Simulation summary

SevenNet-0 (machine-learned potential) predicts that neutral H at an interstitial site in PdPTe in Cm (24-site supercell, all Δμ = 0 relative to the elemental phases) has an E_f of 0.32 eV.
DFT-r2SCAN predicts that a neutral vacant Ti site (site 3 of 3) in Ti3IrSi4 in Pmc21 (32-site supercell, all Δμ = 0 relative to the elemental phases) (remark: doubtful: it includes the strain energy of another functional's geometry) has an E_f of 2.18 eV.
MACE-MPA-0 (machine-learned potential) predicts that a neutral vacant Se site in CdHgSSe in Pmm2 (32-site supercell, all Δμ = 0 relative to the elemental phases) has an E_f of 1.72 eV.
DFT-r2SCAN predicts that a neutral Ge-on-Sn antisite (site 1 of 4) in Sn4Ge7Si in P3m1 (36-atom cell, from the pure elements) has an E_f of -0.08 eV.
DFT-PBEsol gives a neutral In-on-Al antisite in ScInAlN3 in P3m1 (24-atom cell, from the pure elements) an E_f of 3.24 eV.
r2SCAN+rVV10 gives a neutral native Sb interstitial in Na2Ti2Sb2O in I4/mmm (35-site supercell, all Δμ = 0 relative to the elemental phases) (remark: doubtful: it includes the strain energy of another functional's geometry) an E_f of 3.02 eV.
DFT (LDA) gives a neutral vacant Si site (next to 3 Ge and 1 Si) in Ge5Si2 in P-1 (28-atom cell, Ge-rich growth conditions) (remark: doubtful: it includes the strain energy of another functional's geometry) an E_f of 2.81 eV.
DFT (LDA) predicts that a neutral vacant H site in sodium borohydride in P42/nmc (24-site supercell, all Δμ = 0 relative to the elemental phases) (remark: doubtful: it includes the strain energy of another functional's geometry) has an E_f of 2.31 eV.